Simulation summary

1. BaNb2O4 (Pbcm, #57): r2SCAN energy separation between the two highest valence bands 0.37 eV